DFT results

We ran MACE-MPA-0 (machine-learned potential) on Ga2Te2Se [Cc, no. 9] and found that its Θ_D (elastic) is 182.4 K.

We ran PBEsol on fcc Co(1 1 1) (thickness t = 4.0 Å) and found that its electronic density of states near the Fermi level (within about 0.2 eV) is 0.770 states/eV per atom, its spin polarization near the Fermi level is -58.94 % and its maximum site-projected spin moment is 1.752 μB.